Simulation summary

Crystal & Space group & Functional & Convex hull distance ΔE_hull [meV atom⁻¹] & Cohesive energy [eV per atom] & ρ [g/cm^3] & ΔHf (incl. SOC) [eV per atom] & measured \\
\hline
skutterudite IrP3 & Im-3 & r²SCAN & 0.0 & 5.07 & 7.28 & -0.740 & density = 7.36 g/cm³ (skutterudite) \\